Simulation summary

| Formula | Symmetry | System | Method | D(E) averaged from about 0.2 eV below to about 0.2 eV above E$_F$ [states/eV per atom] |
|---|---|---|---|---|
| BaPb$_3$(0001) surface | R$\bar{3}$m, no. 166 | 5.7 Å thin film | GGA-PBEsol | 0.464 |